MACE-MPA-0 (machine-learned potential) predicts that Ba2CuAsBi (Cmc2_1, no. 36) has a bulk modulus B of 30 GPa.
r2SCAN gives Ti8Ru3Pd (P4/mmm, no. 123) a bulk modulus B of 167 GPa.
r2SCAN predicts that BeTiIrAl (F-43m, no. 216) has a bulk modulus B of 191 GPa.
r2SCAN gives Rb2Si3Te5 (C2/m, no. 12) a bulk modulus B of 20 GPa.
r2SCAN predicts that V5Al (C2/m, no. 12) has a bulk modulus B of 174 GPa.
SevenNet-l3i5+D3(BJ) (machine-learned potential) gives LiO2I (P42/ncm) a bulk modulus B of 54 GPa.
PBEsol gives Co3Sn4 (R-3m) a bulk modulus B of 124 GPa.
PET-MAD-S 1.6 (machine-learned potential) gives In2Ga4AlSb7 (R3m, no. 160) a bulk modulus B of 46 GPa.